Computed values

We ran DFT (r2SCAN) on BaNi<sub>2</sub>Si<sub>2</sub> (space group #129) and found that its average Ba Bader charge is 1.26 e, its average Ni Bader charge is -0.74 e and its average Si Bader charge is 0.11 e.

We ran r²SCAN shifted to the HSE06 gap on Cs3LaSb2O6 (space group P-3m1) and found that its ordinary refractive index at 589 nm is 1.96 and its real part of the refractive index for E ∥ c at 589 nm is 1.88.

We ran DFT (r2SCAN) on Ag<sub>4</sub>Zn (space group #166) and found that its width of the hyperbolic region is 0.00 eV and its ⟨ε<sub>2</sub>^inter⟩ (800–2500 nm) is 20.

We ran DFT (r2SCAN) on Cu5Si (space group Cmmm) and found that its R at λ = 450 nm is 48 %, its R at λ = 550 nm is 58 %, its R at λ = 633 nm is 74 % and its R at λ = 650 nm is 79 %.

When Ho<sub>3</sub>Ir<sub>3</sub>Ga<sub>8</sub> (space group #71) is calculated with DFT (r2SCAN), the average Ho Bader charge is 1.61 e, the average Ir Bader charge is -1.27 e and the average Ga Bader charge is -0.13 e.

We ran DFT (r2SCAN) on Sc<sub>2</sub>PtSi<sub>2</sub> (space group #71) and found that its imaginary part of the interband dielectric function at 3 eV is 10 and its imaginary part of the interband dielectric function at 5 eV is 11.

We ran DFT (r2SCAN) on CaYAgIn (space group #216) and found that its 4d orbital population per Y atom (occupied states) is 2.1, its barycentre of the filled part of the Y 4d band referenced to the Fermi energy is -1.71 eV, its 4d orbital population per Ag atom (occupied states) is 9.8, its barycentre of the filled part of the Ag 4d band referenced to the Fermi energy is -4.82 eV, its 5s orbital population per In atom (occupied states) is 1.4 and its barycentre of the filled part of the In 5s band referenced to the Fermi energy is -5.53 eV.

When WPd<sub>6</sub>Al (space group #123) is calculated with DFT (r2SCAN), the σ<sub>abs</sub>/V for a small spherical nanoparticle in water at λ = 400–700 nm is 9.3 μm²/μm³ and the σ<sub>abs</sub>/V for a small spherical nanoparticle in water at λ = 700–1350 nm is 2.9 μm²/μm³.

We ran DFT (r2SCAN) on Ag4SiP8 (space group I41/a) and found that its average Ag Bader charge is 0.22 e, its average Si Bader charge is 2.07 e and its average P Bader charge is -0.37 e.

When NiPtNbO6 (space group P42nm) is calculated with r²SCAN+U, the magnetization M is 0.33 Bohr magnetons per atom.

We ran r²SCAN+rVV10 on C18H15BrF3NO (space group P1) and found that its 2p orbital population per C atom (occupied states) is 2.7, its normalized first moment of the occupied C 2p projected density of states about the VBM is -4.86 eV, its 1s orbital population per H atom (occupied states) is 0.7, its normalized first moment of the occupied H 1s projected density of states about the VBM is -5.74 eV, its 2p orbital population per O atom (occupied states) is 4.7 and its normalized first moment of the occupied O 2p projected density of states about the VBM is -3.26 eV.

When NaCaBiBr<sub>6</sub> (space group #163) is calculated with r²SCAN + spin-orbit coupling, the SOC-corrected r2SCAN band gap is 2.90 eV.

We ran DFT (r2SCAN) on La2RuPd (space group P4/mmm) and found that its average volume per atom is 23.5 Å^3/atom.

When KTb(C<sub>2</sub>O<sub>4</sub>)(SO<sub>4</sub>)·H<sub>2</sub>O (space group #14) is calculated with r²SCAN+rVV10, the average K Bader charge is 0.89 e, the average Tb Bader charge is 2.34 e, the average H Bader charge is 0.64 e, the average C Bader charge is 1.76 e, the average S Bader charge is 4.11 e and the average O Bader charge is -1.35 e.

When (H<sub>3</sub>O)CdCl<sub>3</sub> (space group #62) is calculated with r²SCAN+rVV10, the average Bader volume of Cd is 16.4 Å3, the average Bader volume of O is 17.4 Å3, the average Bader volume of H is 1.7 Å3 and the average Bader volume of Cl is 30.9 Å3.

We ran DFT (r2SCAN) on Ti<sub>4</sub>MnIr<sub>3</sub> (space group #139) and found that its average volume per atom is 14.4 Å^3/atom.